DFT results

With BEEF-vdW, we obtain for Sr2PtZn [P21/m] (remark: doubtful: it includes the strain energy of another functional's geometry) a ΔHf of -0.62 eV per atom.
Calculations on a substitutional Sn impurity at the vanadium site in AsNV2 [P6_3/mmc] (site fraction 1/16) with DFT-r2SCAN yield an electronic density of states near the Fermi level (within about 0.4 eV) of 0.768 states/eV per atom.
With PET-OMat-S (machine-learned potential), we obtain for Pb substituting for Ge (site 1 of 2) in Ge3Te4 [R-3m] (1 in 12) (remark: doubtful: it includes the strain energy of another functional's geometry) a substitution energy of -0.11 eV.
Calculations on a neutral Y interstitial in Be2O7SiY2 [P-42_1m] (calculated in a cell of 48 atoms) with DFT-r2SCAN (remark: doubtful) yield a largest on-site spin moment of 0.262 μB.
With DFT-PBEsol, we obtain for Sn6S2SeTe3 [C2/m] a mean atomic volume of 27.6 Å³/atom.
Calculations on a substitutional As impurity at the Ti site in orthorhombic perovskite BaO3Ti (site fraction 1/6) with DFT-PBEsol (remark: doubtful) yield a total magnetic moment per cell of 0.333 μB and a largest on-site spin moment of 0.060 μB.
With DFT-r2SCAN, we obtain for a 2D form of tin platinum selenide SnPt2Se6 [P-31m] (1 ML) a calculated lowest direct bandgap of 1.932 eV.
Calculations on Hf2Pd3Ag [P4mm] with PET-OMat-S (machine-learned potential) yield a B0 of 143 GPa.
Calculations on CsIF [I4/mmm] with PBEsol+D3 yield a mean atomic volume of 32.7 Å³/atom.
Calculations on Ni10Au2In3Co intermetallic [Pmmm] with DFT-r2SCAN yield a mean atomic volume of 13.1 Å³/atom.
Calculations on the (11-20) surface plane of Cd3MgS2Se2 [R3m] (film 6.3 angstroms in thickness) with DFT-PBEsol yield a surface energy γ of 0.44 J/m^2.
With r2SCAN0, we obtain for a neutral vacant Li site (9-fold site) in Li14N6O3P2 [P-3] (calculated in a cell of 25 atoms) a calculated largest energy gap near the Fermi level of 4.690 eV, a calculated electronic gap between occupied and empty levels of 0.000 eV, a total magnetic moment per cell of 1 μB and a largest on-site spin moment of 0.224 μB.
With DFT-r2SCAN, we obtain for a neutral La antisite on the Cu site in La4CuZn intermetallic [P4/mmm] (24-atom supercell, referenced to the pure elements) a defect formation enthalpy ΔHf of 0.59 eV.
With DFT-PBEsol, we obtain for B3GaN4 [P-43m] an orientationally averaged electronic relative permittivity εr,∞ of 5.001, a mean long-wavelength refractive index of 2.236 and an extraordinary minus ordinary refractive index of 0.000.
With DFT-PBEsol, we obtain for ZrNbGa intermetallic [P4/nmm] (remark: without LO-TO splitting) a highest-frequency Γ mode without LO–TO splitting of 262 cm⁻¹.
Calculations on the (100) surface plane of SrPtAuAl5 intermetallic [Imm2] (film 6.2 angstroms in thickness) with vdW-DF2 (remark: doubtful: it includes the strain energy of another functional's geometry) yield a surface energy γ of 0.87 J/m^2.